{"compound": "tetragonal Ta", "space_group": "P42/mnm, #136", "system": "interstitial manganese atom", "method": "RPBE on r²SCAN geometries", "remark": "not checked against measurements", "solution energy (against bulk Mn) [eV]": 1.66}
{"compound": "cubic HfN", "space_group": "Fm-3m, #225", "system": "suspended 0.62 nm diameter [100]-oriented nanowire, 12 atoms per repeat, as Hf6N6, 300 K, current along the wire", "method": "r2SCAN", "remark": "not checked against measurements", "ballistic conductance (Fermi level shifted by -0.2 eV) [G₀]": 4.00, "ballistic conductance (Fermi level shifted by -0.1 eV) [G₀]": 4.46, "ballistic conductance (Fermi level shifted by +0.1 eV) [G₀]": 5.03, "ballistic conductance (Fermi level shifted by +0.2 eV) [G₀]": 5.54}
{"compound": "CdTe (F-43m) with Br on 3.12% of the Te sites (4.5×10²⁰ cm⁻³)", "system": "periodic array of neutral dopants, at the undoped r2SCAN+rVV10 lattice, no spin-orbit coupling", "method": "HSE06 on r²SCAN geometries", "remark": "this method missed its lab check", "calculated change in the band gap on doping (between the host-like band edges) [eV]": -0.086}
{"compound": "HfO2:(Y,H) in the polar Pca2₁ phase, 3.12% cation-site Y and 1.56% anion-site H", "system": "stress-free, one quasi-random Hf31YO63H cell", "method": "PBEsol", "remark": "not checked against measurements", "mean optical permittivity": 5.12}
{"compound": "HfZrO4", "space_group": "Pc", "system": "Y on Zr's site next to interstitial H, an ordered alloy, in its lowest form at each charge", "method": "HSE06", "remark": "not checked against measurements", "change in formation energy at a hydrostatic volume change of -1.5% (charge -2, Fermi level at the valence band top) [meV]": 190, "change in formation energy at a hydrostatic volume change of +1.5% (charge -2, Fermi level at the valence band top) [meV]": -173, "change in formation energy at -2% biaxial strain in the (001) plane (charge -2, Fermi level at the valence band top) [meV]": 129, "change in formation energy at +2% biaxial strain in the (001) plane (charge -2, Fermi level at the valence band top) [meV]": -136, "change in formation energy at -1% strain under uniaxial stress along [100] (charge -2, Fermi level at the valence band top) [meV]": -29, "change in formation energy at +1% strain under uniaxial stress along [100] (charge -2, Fermi level at the valence band top) [meV]": 27}
{"compound": "amorphous mixed oxide of indium, gallium and zinc in the atomic proportions 1:2:1", "system": "O atom (bonded to 1 In, 2 Ga and 1 Zn; 3.70 Å from the defect) at an O vacancy holding one H (charge +1; as H on metal; the missing O was bonded to 2 Ga and 1 Zn; nearest metals Ga at 1.6 Å, Zn at 2.6 Å, Ga at 2.7 Å, Ga at 2.9 Å and Ga at 3.1 Å)", "method": "HSE06 on r²SCAN geometries", "remark": "such values missed their lab check; a learned potential made the glass", "quadrupole coupling C_Q of ¹⁷O [MHz]": 1.26}
{"compound": "P vacancy near the interface between HfO2 and In-terminated InP(001)", "system": "2.0 Å into the InP from interface 2, the lower cation-terminated (001) face of InP against HfO2, at a site bonded to 4 In", "method": "HSE06", "remark": "one site in one model; this method missed its lab check", "isotropic In-115 hyperfine coupling of the atom with the most spin (charge state -2) [MHz]": 5717.0}
{"compound": "W(110) (clean surface)", "system": "surface W atom (bonded to 10 W, and to Cl and Ti of the adsorbate; 0.1 Å above the adsorbate-free surface's top heavy atom; one of 2 alike) beside the adsorbed product of the step TiCl2* → TiCl* + Cl* (earlier: TiCl4 dissociates at its bond to Cl, then the fragment gives Cl to the face), coverage 0.88 per nm²", "method": "r²SCAN+rVV10", "remark": "the product may have lower forms", "shortest bond length W-W [Å]": 2.68, "longest bond length W-W [Å]": 3.20, "bond length W-Cl (to the adsorbate) [Å]": 2.49, "bond length W-Ti (to the adsorbate) [Å]": 2.99}
{"compound": "initially bare Ag(111), after adsorbing 10.4 Br per nm²", "system": "reaction 1/2 Br2(g) → Br(surface), 0.86 nm² cell", "method": "RPBE//r²SCAN+rVV10", "remark": "r2SCAN+rVV10 missed its lab check; a rebuilt layer, which a real surface needn't reach", "mean reaction energy (from zero up to this coverage) [eV]": -0.80, "mean reaction energy (from 7.0 per nm² up to this coverage) [eV]": -0.61}
{"compound": "pristine In0.5Ga0.5As(110)", "system": "surface As atom (bonded to Ga and 2 In, and to Si of the adsorbate; 0.4 Å below the adsorbate-free surface's top heavy atom) beside reacted SiH2I2 (split into H2ISi (on As) and I (on In)), coverage 0.69 per nm²", "method": "PBEsol ΔSCF on r²SCAN+rVV10 geometries", "remark": "its lab check passed, but had no case like this; the alloy is an ordered stand-in; its calibration, in a metal, may not carry over; other products may be lower", "core-level As 3d5/2 binding energy (from the vacuum level of the adsorbate-free surface, calibrated to one measured line) [eV]": 46.03}
{"compound": "initially adsorbate-free p(2×2) asymmetric-dimer Si(100) slab with Cl added at an areal density of 10.2 nm⁻²", "system": "one impact of a neutral 35 eV Ar atom, incident along the normal, on a line that passes 1.55 Å from Cl 0.7 Å below the top and 1.81 Å from Cl 1.9 Å below the top, slab at 0 K, at the moment of the greatest force on the projectile", "method": "RPBE on r²SCAN geometries", "remark": "not checked against measurements; one trajectory, not a mean", "potential energy (relative to the slab at rest and the projectile far away) [eV]": 9.36}
{"compound": "θ-Al2O3", "system": "aluminum vacancy, on the Al site with 4 O neighbours at a mean 1.77 Å, net spin 3 μB at charge 0 and 2 μB at charge -1", "method": "r2SCAN", "remark": "the spin is unsure; from an extrapolated curve; such barriers missed their lab check, and real ones can be far lower", "classical capture barrier from the configuration-coordinate curves (hole capture at charge -1) [eV]": 0.05, "Marcus capture barrier (hole capture at charge -1) [eV]": 0.06}